| crystal | space group | method | field gradient Vzz (Ru) [×10²¹ V/m²] | field gradient's asymmetry (Ru) | quadrupole coupling size (Ru) [MHz] | highest NQR line (Ru) [MHz] | field gradient Vzz (Ge) [×10²¹ V/m²] | field gradient's asymmetry (Ge) |
|---|---|---|---|---|---|---|---|---|
| RuV₂Ge | Ama2 | r2SCAN | 5.76 | 0.23 | 64.0 | 19.0 | 2.18 | 0.64 |